According to HSE06 hybrid DFT, the β-cadmium diphosphide(101) surface (space group P43212, no. 96) (CdP-terminated, with P beneath, from the bulk band edges) has a valence band maximum below the vacuum level of 5.51 eV.